At the DFT-HSE06 level, a neutral vacancy on the Sr sublattice (VSr) (site 1 of 2) in Sr3Mg3Ga8 (#12) (28-atom cell, μi = μi(pure element)) (remark: doubtful: it includes the strain energy of another functional's geometry) shows a formation energy of 2.8 eV.